Calculated properties

| crystal | system | method | remark | forward-switching intrinsic E$_c$, from the steepest gradient of the energy–polarization path [MV/cm] | intrinsic coercive field from the maximum slope of the switching path, backward [MV/cm] |
|---|---|---|---|---|---|
| polar orthorhombic (Pca21) Hf$_{0.5}$Zr$_{0.5}$O$_2$ with Ga on 12.5% of the cation sites and compensating vacancies on 3.12% of the O sites | (111) film, 0% biaxial strain, Hf$_{14}$Zr$_{14}$Ga$_4$O$_{62}$ SQS cell, homogeneous polarization switching via Pbcm with O crossing the cation planes | r2SCAN+rVV10 | this method missed its lab check; includes an atom's hop to another site; real films switch at far lower fields | 15.8 | 12.2 |
| Ge,Ti-codoped polar orthorhombic Hf$_{0.5}$Zr$_{0.5}$O$_2$ (Pca2₁) with 3.12% Ge and 3.12% Ti on the cation sites | zero stress, one Hf$_{15}$Zr$_{15}$GeTiO$_{64}$ SQS supercell, coherent switching path through the t-phase | DFT (LDA) | the same calculation in r2SCAN+rVV10 missed its lab check; real films switch at far lower fields | 10.8 | 12.1 |